| compound | space group | theory | ε_2 at 3 eV excluding the intraband (Drude) term | ε_2 at 5 eV excluding the intraband (Drude) term |
|---|---|---|---|---|
| Rh3La2Ge | #166 | DFT (r2SCAN) | 16 | 11 |